Simulation summary

Q: What does DFT-PBEsol give for YNbN₂ (yttrium niobium nitride) (Pnma)?
A: The density of states within about 0.4 eV of the Fermi energy is 0.289 states/eV per atom, the VRH shear modulus G is 139.5 GPa, the modulus of elasticity (Hill average) is 348.2 GPa, the polycrystalline Poisson's ratio ν (Hill average) is 0.248, the aggregate compressional wave velocity VP is 7.667 km s⁻¹ and the polycrystalline shear wave velocity is 4.437 km s⁻¹.

Q: What does DFT-r2SCAN give for the Mg-Sc-Ni-Cu compound MgScNiCu (F-43m)?
A: The density of states within about 0.4 eV of the Fermi energy is 0.625 states/eV per atom.

Task: estimate the DFT (LDA) result for an Al atom occupying a Ge lattice site in Ni₅GeSi (P4/mmm) (1 in every 4 substituted).
Answer: density of states within about 0.4 eV of the Fermi energy 0.611 states/eV per atom

Q: What does MS-PBEl give for a neutral C interstitial in HfZrCS (P-6m2) (32-atom cell)?
A: The density of states within about 0.4 eV of the Fermi energy is 0.248 states/eV per atom.